Simulation summary

- (O₂)_i in a-GaZnO (Ga:Zn = 1:1), void-adjacent site where it sits as triplet O₂ in charge state 0, neither O bonded to a metal: HSE06 (relaxed in HSE06) (remark: a learned potential made the glass; not checked against measurements, and a related check on crystals missed; one site in one model; includes a lasting rearrangement of the glass) effective correlation energy U -0.77 eV
- interstitial H near the interface of Al2O3 on GaN(0001), 2.0 Å into the amorphous Al2O3 from interface 2, the N face, (000-1), of GaN against Al2O3, bonded to 1 O at charge +1, bonded to 2 Al at charge -1: HISS (remark: one site in one model; its depth differs with its charge; the same calculation in HSE06 missed its lab check) effective correlation energy U (charge 0) -3.21 eV
- interstitial O in a non-crystalline In-Ga-Zn mixed oxide (In:Ga:Zn = 10:1:1 by moles of metal), at a site where it rests at charge 0 as a peroxide ion, with O bonded to Ga at 1.86 Å, In at 2.40 Å, and O bonded to Zn at 2.19 Å, In at 2.20 Å, In at 2.22 Å: HSE06 (relaxed in HSE06) (remark: a learned potential made the glass; not checked against measurements, and a related check on crystals missed; one site in one model) effective correlation energy U 0.30 eV
- Ge dangling bond, two Ge and one Si backbonds, near the SiO₂/Si₀.₂₅Ge₀.₇₅(001) interface with relaxed Si₀.₂₅Ge₀.₇₅, z = 0.5 Å into Si₀.₂₅Ge₀.₇₅, with z = 0 at interface 2: HSE06 (remark: one site in one model; this method failed its lab check on Si and SiC) effective correlation energy U (charge 0) 0.55 eV
- self-trapped holes (a peroxide at charge +2) in amorphous Ga2O3, on atoms within a few Å of an O site at the top of the valence band, originally bonded to Ga at 1.84 Å, Ga at 1.90 Å: r2SCAN (remark: a learned potential made the glass; not checked against measurements, and a related check on crystals missed; a single hole may be bound too weakly; one site in one model; includes a lasting rearrangement of the glass) effective correlation energy U 0.06 eV
- O₂_i molecule in a-In-Ga-Zn-O at an In:Ga:Zn atomic ratio of 1:3:6, void-adjacent site where it sits as triplet O₂ in charge state 0, neither O bonded to a metal: HSE06 (remark: a learned potential made the glass; not checked against measurements, and a related check on crystals missed; one site in one model) effective correlation energy U -0.41 eV
- O_i in a-In-Ga-O (In:Ga = 1:1), at a site where it rests at charge 0 as a peroxide ion, with O bonded to Ga at 1.95 Å, and O bonded to Ga at 1.92 Å, Ga at 1.96 Å: HISS (remark: a learned potential made the glass; not checked against measurements, and a related check on crystals missed; a single hole may be bound too weakly; one site in one model) effective correlation energy U -0.14 eV
- Si dangling-bond defect (nearest neighbors: two O, one Si) near the Si₀.₇₅Ge₀.₂₅(110)/SiO₂ interface with the Si₀.₇₅Ge₀.₂₅ epitaxially strained to Si, 1.4 Å deep in a-SiO₂, measured from interface 1: TASK (remark: one site in one model; the same calculation in HSE06 missed its lab check) effective correlation energy U (charge 0) 1.16 eV
- nitrogen substituting for oxygen in amorphous InGaZnO₄ with a low density of 5.53 g/cm³, fourfold O site in the pristine host, with Ga at 1.90 Å, Zn at 2.02 and 2.12 Å, and In at 2.11 Å: DD-PBE0 (remark: a learned potential made the glass; not checked against measurements, and a related check on crystals missed; a single hole may be bound too weakly; one site in one model) effective correlation energy U -0.64 eV
- peroxide defect formed by hole self-trapping (charge state +2) in amorphous In-Ga-Zn-O (In:Ga:Zn = 1:1:4), within a few Å of a VBM O site, initial bonds: O–Zn 1.87 Å, O–Zn 1.94 Å, O–Zn 1.96 Å: HSE06 (relaxed in HSE06) (remark: a learned potential made the glass; not checked against measurements, and a related check on crystals missed; one site in one model; a lower form of another sort isn't counted) effective correlation energy U -1.09 eV
- near-interface V_N in a pseudomorphic Al₀.₅Ga₀.₅N/GaN(0001) heterostructure, 6.2 Å into the GaN from interface 2 (N-face (0001̄) GaN against Al₀.₅Ga₀.₅N), site bonded to 4 Ga: HISS (remark: one site in one model; the same calculation in HSE06 missed its lab check) effective correlation energy U (charge +2) -0.06 eV, effective correlation energy U (charge +1) 2.78 eV, effective correlation energy U (charge 0) 0.05 eV
- a Si vacancy near the interface of Si4O5N2 on Si(001), 5.0 Å into the Si from interface 2, at a site bonded to 4 Si: HISS (remark: one site in one model; a nearby site is lower; a lower state of another sort isn't counted; the same calculation in HSE06 missed its lab check) effective correlation energy U (charge +1) 0.15 eV
- O vacancy near the interface of Hf₀.₅Zr₀.₅O₂ on SiO₂ on Si(001), 3.7 Å into the amorphous Hf0.5Zr0.5O2 from interface 3, the second interface of SiO2 with Hf0.5Zr0.5O2, at a site bonded to 2 Hf + 1 Zr: HISS (remark: one site in one model; not converged with the cell's size; a lower structure may be missing; the same calculation in HSE06 missed its lab check) effective correlation energy U (charge +1) -0.16 eV
- (O₂)_i in a-InGaO (In:Ga = 2:1), at a site beside a void where it rests at charge 0 as a triplet O2 molecule, with O bonded to In at 2.60 Å, and O bonded to In at 2.54 Å: HISS (remark: a learned potential made the glass; not checked against measurements, and a related check on crystals missed; one site in one model; includes a lasting rearrangement of the glass) effective correlation energy U 0.00 eV
- O_i in a-In-Zn-O (In:Zn = 1:1), peroxide configuration when the defect charge is 0, one O coordinated by Zn (2.12 Å) and In (2.19 Å), the other by three In (2.25, 2.34, 2.55 Å): HSE06 (remark: a learned potential made the glass; not checked against measurements, and a related check on crystals missed; a single hole may be bound too weakly; one site in one model; includes a lasting rearrangement of the glass) effective correlation energy U -1.05 eV
- self-trapped holes (peroxide, charge state +2) in amorphous Ga-Zn-O (Ga:Zn = 1:5), on atoms within a few Å of an O site at the VBM, initial O–Zn bond lengths 1.93, 2.01, 2.04 and 2.08 Å: HSE06 (relaxed in HSE06) (remark: a learned potential made the glass; not checked against measurements, and a related check on crystals missed; one site in one model) effective correlation energy U -0.58 eV